We ran r2SCAN+rVV10 on a Cl atom (bonded to Al and 2 Ru of the surface; one of 2 alike) of reacted SOCl2 (split into OS (on Al and Ru) and 2 × Cl (on Al and Ru)) on bare RuAl(110) (coverage 1.00 per nm²) (remark: other products may be lower) and found that its adsorbate–substrate bond distance d(Cl–Al) is 2.41 Å, its shortest Cl–Ru bond length to the surface is 2.47 Å, its maximum bond length r_max(Cl–Ru_surf) is 2.50 Å and its z coordinate relative to the highest non-hydrogen atom of the slab without adsorbate is 1.9 Å.